First-principles data

Measurements on unstrained Fe2Zr (Fd-3m) find a density of 7.69 g/cm³. MgCu2-type Fe2Zr (-1.5% uniaxial strain along [110]) was studied in DFT-PBEsol, where its density equals 8.131 g/cm³, its mean distance to the nearest neighbour equals 2.571 Å, its shortest distance from Zr to its first shell of neighbours equals 2.845 Å, its longest distance from Zr to its first shell of neighbours equals 3.009 Å and its mean transverse strain equals 0.454 %.
WSi (P-6m2, #187) was studied in DFT-PBEsol, where its lowest optical phonon at the zone centre (negative if imaginary) equals 330.3 cm⁻¹.